Compound & Case & Theory & Remark & Result \\
\hline
bare Mo(110) & O atom (bonded to C and Si) of intact adsorbed (3-aminopropyl)triethoxysilane, coverage 0.65 per nm² & r²SCAN ΔSCF on r²SCAN+rVV10 geometries & not checked against measurements & initial-state part of the O 1s shift (relative to O bonded to C and Si in gaseous APTES, after adding the adsorbate-free surface's work function) 1.92 eV \\
reaction Al(CH3)2Cl* → Al(CH3)2* + Cl* on Al-terminated γ-TiAl(110) precovered with 19.0 Ti per nm² & lateral cell area: 1.37 nm² & rev-vdW-DF2 & the saddle has no imaginary mode on a rigid slab; the surface itself rearranges; the layer rearranges into a lower form than its reference & TS Al···Cl distance (bond cleavage) 3.16 Å; zero-point energy contribution to the forward activation barrier -0.01 eV \\
gas-phase dissociative ionization e⁻ + NbCl5(SMe2) → NbCl5⁺ + Me2S + 2 e⁻ & - & ωB97M-V//ωB97X-D3(BJ) & not checked against measurements & thermochemical threshold at 0 K 11.06 eV \\
vacant O site in amorphous In–Ta oxide (In:Ta = 5:1) & - & DD-PBE0 & a learned potential made the glass; not checked against measurements & standard deviation over sites of the lowest single-hop vacancy migration barrier, charge +2 0.34 eV \\
amorphous ZrO2 on amorphous Al2O3 & O atom (bonded to 3 Al at 1.73 to 1.83 Å; 4.3 Å from the defect's centre; 3.1 Å into the amorphous Al2O3 from the interface) at an O vacancy (charge 0; 0.5 Å into the amorphous Al2O3 from the interface) in a stack & r²SCAN ΔSCF on HSE06 geometries & atoms' shifts narrowly missed their lab check; one small model of the interface & ΔBE (O 1s, same atom, with defect minus without) 0.01 eV \\
surface reaction IrH(PF$_{3}$)$_{4}$_ads → IrH(PF$_{3}$)$_{3}$_ads + PF$_{3}$_ads on Ir(111) with an O precoverage of 5.0 × 10¹⁴ atoms/cm² & lateral cell area: 1.61 nm² & RPBE//rev-vdW-DF2 & any barrier to entering the layer is left out; the saddle is mainly another motion than the bond's breaking & energy of the activated complex relative to the reactant in the gas phase 2.47 eV \\
In–O bond cleavage in the indium silicate cluster model [In(OH)$_{3}$–OSi(OH)$_{3}$]⁻ by aqueous H$_{3}$PO$_{4}$ & 1 M etchant, 3 more waters treated explicitly, bond from the metal to the incoming group forms first & ωB97M-V/C-PCM//B3LYP-D4 & this method missed its lab check; a structure keeps a stray imaginary mode; the metal has fewer neighbors than in many solids, so may react far more easily than its film; the metal may hold too few waters; ωB97M-V's barriers on metals are below measured ones; forms with a further bridge, which can be much lower, were left out & Gibbs energy of activation at 25 °C taken as the largest increase from the reactants or any preceding minimum 48.7 kJ mol⁻¹ \\
amorphous Si$_{3}$N$_{4}$ with 4.3 × 10¹⁴ F/cm² and 4.3 × 10¹⁴ NH/cm² & etch step (*N)2(*NH)SiF + HF(g) → (*N)(*NH)SiF2 + *NH (HF breaking the Si-N back bond (to *N)), central Si with r(Si–F) = 1.59 Å and r(Si–N) = 1.69, 1.80, 1.84 Å before reaction, scissile bond 1.80 Å, A$_{cell}$ = 1.16 nm² & r²SCAN+rVV10 & this method missed its lab check on barriers; a ligand bridges two atoms, which the equation doesn't show; its edge-sharing tetrahedra may be unusually reactive; one patch of a glass that a learned potential made; one site of one small amorphous model; the surface is metastable, as it has a lower form & reverse barrier height 1.05 eV \\
inward hopping of Cl at the Si termination of PtSi(011) & axes b < a < c, 1.3 Cl atoms/nm², from its most stable site on the surface to that 2.37 to 4.73 Å deep & RPBE on rescaled rev-vdW-DF2 geometries & not checked against measurements; the saddle leads to a state with a displaced host atom & overall energy barrier without zero-point correction 6.81 eV \\
a-InGaO (In:Ga = 1:1) & O atom (bonded to 3 Ga; 2.76 Å from the defect) at interstitial H (charge -1; as H on metal; nearest metals In at 1.8 Å, In at 2.1 Å, Ga at 2.7 Å, In at 3.2 Å and Ga at 3.4 Å) & HSE06 on r²SCAN geometries & such values missed their lab check; a learned potential made the glass; usually not the lowest form at this charge; includes a lasting rearrangement of the glass & ¹⁷O quadrupole coupling constant (C_Q) 6.15 MHz \\
Ge DB backed by three Ge atoms near the Ge(001)/GeO$_{2}$ interface & 0.9 Å into the Ge from interface 1, total charge 0, reaction: among the atoms of Ge• + NH3, a step that breaks Ge-Ge and N-H and forms Ge-H and Ge-N & RPBE & one path at one site in one model; a more direct path may be much lower; may include a change elsewhere in the stack; more than one step, with one saddle converged; not checked against measurements & apparent activation energy relative to the separated neutral dangling bond and gas-phase NH$_{3}$ 2.73 eV \\
a-InZnO (In:Zn = 1:3) & Zn atom (bonded to 4 O; 3.83 Å from the defect) at an O vacancy (charge 0; the missing O was bonded to 1 In and 3 Zn; nearest metals In at 1.7 Å, Zn at 1.8 Å, Zn at 2.1 Å, Zn at 2.5 Å and In at 3.3 Å) & HSE06 on r²SCAN geometries & such values missed their lab check; a learned potential made the glass; it may ionize in a larger cell & electric quadrupole interaction constant C_Q(⁶⁷Zn) 15.4 MHz \\
amorphous Ga2O3 & O atom (neighbours Ga at 1.83 Å (which has 4 O), Ga at 1.89 Å (4 O), Ga at 1.98 Å (5 O); 2.41 Å from the defect) at interstitial H (charge -1; as H on metal; nearest metals Ga at 1.6 Å, Ga at 1.8 Å, Ga at 3.3 Å, Ga at 3.3 Å and Ga at 3.4 Å) & r2SCAN & not checked against measurements; a learned potential made the glass; usually not the lowest form at this charge; without the cell's charged background, about 0.2 eV higher per unit of positive charge; with the core hole its sign may differ & initial-state O 1s core-level shift (CLS) from the mean O binding energy in the defect-free film -0.30 eV; initial-state ΔBE(O 1s) vs. the same atom without the defect -0.75 eV \\
Mo at the Cu Σ3 (112)[1$\bar{1}$0] symmetric tilt GB (fcc) & 1 solute atom per 0.63 nm² & PBEsol & the same calculation in r2SCAN missed its lab check & segregation energy at the preferred site with respect to the substitutional position in bulk Cu (negative = exothermic) -0.22 eV \\
Cl/Si(111) (1 ML, one Cl on each top Si) & surface Cl atom (bonded to Ru of the adsorbate; 2.3 Å above the adsorbate-free surface's top heavy atom) beside reacted RuO4 (split into ClO2Ru (with Cl from the slab, on Si) and 2 × O (on Si)), surface coverage 0.87 nm⁻² & r²SCAN on r²SCAN+rVV10 geometries & other products may be lower & Bader charge on Cl in the ground state -0.38 e \\
initially bare Ge(100), with buckled dimers (p(2×2)), after adsorbing 3.1 S per nm² & 1.28 nm² cell & r²SCAN+rVV10 & a rebuilt layer, which a real surface needn't reach; this method missed its lab check on level shifts & energy of the highest occupied electronic state in the slab's upper half, with the vacuum level at zero -5.82 eV; conduction band minimum of the slab's upper half relative to vacuum -5.47 eV \\